First-principles data

compound	space group	system	theory	result
MgCdZnHgTe4	Pmm2	+2% uniaxial strain along [010], other dimensions held	PBEsol	hole mass (harmonic mean over directions) 0.163 m_e; energy relative to the unstrained cell 2.462 meV/atom; uniaxial stress, positive in tension 1.308 GPa
Li12As2BiP	Imm2	uniaxial ε_[010] = -3.6%, ε_⊥ = 0	AK13	calculated band gap 1.60 eV
Cu4InSn2Sb	I4/mmm	-	PET-OMat-S (machine-learned potential)	formation energy 0.20 eV/atom
MgZn4S4Te	Imm2	-	PBEsol	electron effective mass 0.16 m_e
AlTeS	P21/c	-	PET-OMAD-S (machine-learned potential)	bulk modulus 51 GPa
Ti5Mn4Co	P4/mmm	-	PBEsol	density of states within about 0.2 eV of the Fermi level 0.956 states/eV per atom
Fe6PtNi	I4/mmm	-	PBEsol	magnetic moment 2.03 μB/atom
triuranium octoxide	Cmmm	+2.25% (010) biaxial strain	HISS	magnetic moment 0.18 μB/atom